DFT results

## RuCp2 adsorbed on bare Ru(0001), coverage 0.99 per nm², intact
rev-vdW-DF2 results
remark: partly dissociated, with a bond stretched by over 18%; at best metastable, as a reacted form is lower in r2SCAN+rVV10
shortest bond from adsorbate Ru to surface Ru: 2.71 Å